Simulation summary

When NiPt3Pd2Au2 [Fmm2] is calculated with revPBE (remark: doubtful: it includes the strain energy of another functional's geometry), the energy of mixing from Pt2PdAu and Ni2PdAu in the Pmm2 structure is -11.89 meV/atom.